We ran rev-vdW-DF2 on solid Ti(C5H4tBu)(C5H7N2)Cl2 (C5H7N2 has SMILES Cc1cc(C)[n-]n1) (P1̄ molecular crystal with 2 formula units in the primitive unit cell) and found that its closest intermolecular Ti···C contact is 4.08 Å.